Calculated properties

monoclinic silver neptunium oxide AgNpO4 (P2_1/c, #14) by r2SCAN → calculated band gap Eg 0.5 eV